First-principles data

According to HSE06 + SOC, holes in the valence band of Sc6TeO12 [R-3] has a peak relaxation-time-normalized power factor at 300 K of 18 ×10¹⁰ W/(m K² s), a peak relaxation-time-normalized power factor at 600 K of 27 ×10¹⁰ W/(m K² s) and a peak relaxation-time-normalized power factor at 900 K of 29 ×10¹⁰ W/(m K² s).
At the r2SCAN + SOC level, holes in the valence band of niobium rhodium silicide NbRhSi [Pnma] (remark: The undoped crystal's own electrons and holes change the coefficient by 10 μV/K or more up to 10²¹ per cm³ at 300 K, up to 10²¹ at 600 K and up to 10²¹ at 900 K, and the second set's often at heavier doping and lower temperature too. Those values hang on the overlap, and on giving electrons and holes the same relaxation time. HSE06 gives these bands no gap) shows a peak relaxation-time-normalized power factor at 300 K of 0.85 ×10¹⁰ W/(m K² s), a peak relaxation-time-normalized power factor at 600 K of 1.6 ×10¹⁰ W/(m K² s) and a peak relaxation-time-normalized power factor at 900 K of 2.3 ×10¹⁰ W/(m K² s).